Computed values

When H_i in ScMg12 (I4/mmm) is calculated with DFT-r2SCAN, the binding energy of a single interstitial H atom is 0.17 eV, the excess volume of the cell with one added H atom over the pristine cell is 1.1 Å³ and the change in total cell magnetisation on addition of one hydrogen atom is 0.00 μB.

We ran DFT-r2SCAN on CoSn (P63/mmc) (remark: the magnetic order is undecided) and found that its magnetic moment per atom is 0.00 Bohr magnetons per atom.

We ran DFT-HSE06 on antifluorite K2Se and found that its calculated lowest direct bandgap is 3.20 eV and its calculated Eg (with SOC) is 2.96 eV.

We ran DFT-HSE06 on CdZn4Se5 (I-4m2) and found that its valence band complexity factor Nv*K* from HSE06 is 0.9, its smallest eigenvalue of the HSE06 hole effective mass tensor is 0.66 m_0, its maximum effective mass of holes over all directions with the HSE06 hybrid functional is 0.82 m_0, its smallest HSE06 direct gap between the top two valence bands near the band edge is 0.05 eV, its assured p-type complexity factor at the HSE06 level is 0.9 and its assured hole density-of-states effective mass (HSE06) is 0.65 m_0.

We ran DFT (LDA) on Sc4Mg3Cu (P4/mmm) and found that its atomic volume is 20.4 Å³ per atom.

We ran r²SCAN+rVV10 on Mn2Ga2Se5 (P-3m1) and found that its atomic volume is 22.9 Å³ per atom.

We ran DFT-r2SCAN on the (21-32) surface of PrPt3Cu2 (P6/mmm) and found that its surface formation energy is 1.65 J/m².

When Cl_S in vysotskite (PdS) (P42/m) is calculated with the study of a defect (r²SCAN, against HSE06's band edges), the energy of formation of the defect with the Fermi energy at the gap centre, in the growth limit that favours it is 0.07 eV.

We ran DFT-r2SCAN on Dy3CoO6 (Cmc21) (remark: without LO-TO splitting) and found that its highest phonon wavenumber at q = 0 (without LO–TO splitting) is 651 cm⁻¹.

When v_Ga[0] in In3GaO6 (Ia-3) is calculated with DFT-r2SCAN, the vacancy-induced change in total magnetic moment is 1 μB.

When Ag24VSb7S32 (Cm) is calculated with r²SCANh, the atomic volume is 24.0 Å³ per atom.

We ran r²SCAN+rVV10 on ZnBe2Se3 (Cc) and found that its Wulff area fraction of the main facet family is 33 % and its ECS sphericity is 0.90.

When the (100) surface of Sr16Co7InNb8O48 (Fm-3m) (no spin) is calculated with r²SCAN+U, the surface formation energy is 1.28 J/m².

When Ca2(O2)F2 (C2/m) is calculated with r²SCAN+rVV10 (remark: or more), the largest principal effective mass of holes is 50 m_0.

When AgMgInSe3 (C2221) is calculated with DFT-HSE06, the calculated band gap Eg is 1.72 eV.

When the (110) surface of C4P2F12 (P21/c) is calculated with r²SCAN+rVV10, the surface formation energy is 0.12 J/m².

We ran DFT-r2SCAN on the (114) surface of Sc4Ir3Zn (I4/mmm) and found that its WF is 3.88 eV.

When v_O[0] in KSbO3-type La3Ir3O11 is calculated with DFT-r2SCAN, the vacancy-induced change in total magnetic moment is 0.77 μB.

We ran DFT-r2SCAN on CuTaO3 (C2/m) and found that its bulk modulus is 62 GPa.

We ran DFT-r2SCAN on B1 NbC (ISPIN = 1) and found that its formation energy is -0.64 eV per atom. Experiment gives NbC (face-centred cubic, Fm-3m) a formation enthalpy of -140.6 kJ/mol.

When M'-LuTaO4 (P2/c) is calculated with r²SCAN+U, the magnetic moment per atom is 0.00 Bohr magnetons per atom.

We ran DFT-r2SCAN on Ca5Ga6O14 (Cmc21) and found that its static dielectric constant κ is 10.5.

When BaSrMgWO6 (F-43m) is calculated with r²SCAN (on a learned potential's structures, which DFT didn't relax again where its forces were small, with any size correction from that potential's own relaxations), the hydrogen interstitial migration energy along the most favorable pathway is 0.703 eV.

We ran the study of a defect (r²SCAN, against HSE06's band edges, with one trapped carrier's self-interaction removed) on interstitial Ca in Ca6HfO8 (Fm-3m) and found that its energy of formation of the defect with the Fermi energy at the gap centre, in the growth limit that favours it is -2.85 eV and its formation energy of the interstitial with the Fermi level at midgap, referenced to the pure element is -3.37 eV.

When CaTm2O4 (Cmcm) is calculated with DFT-HSE06 (remark: 4f levels left out), the calculated band gap Eg is 4.86 eV.

When Cu2ZnIn2S5 (Cm) is calculated with derived from HSE06, and from the study of doping limits (r²SCAN+rVV10, against HSE06's band edges), the energy difference between the n-type and p-type doping limits is 0.81 eV.

When Cs24Pr7ScO24 (Cm) is calculated with r²SCAN0 (remark: 4f levels left out), the calculated band gap Eg is 4.18 eV.

We ran DFT-PBEsol on Y2Mo2C3 (C2/m) and found that its atomic volume is 14.4 Å³ per atom.

When Sb_Ge in α-Ge is calculated with a hydrogen-like model (on r²SCAN's band mass) (remark: a hydrogen-like estimate), the donor level below the CBM (HSE06) is 0.00 eV and the HSE06 energy separation between the deepest defect level and the nearest band edge is 0.00 eV.

We ran DFT-r2SCAN on Sc3Mg2Pd3 (P63/mcm) and found that its formation energy is -0.70 eV per atom.

We ran DFT-r2SCAN on TaPdPt2 (Pmmn) and found that its shear modulus μ is 97 GPa and its E-modulus is 259 GPa.

We ran DFT-HSE06 on CaLaFeO4 (I4mm) and found that its atomic volume is 13.0 Å³ per atom.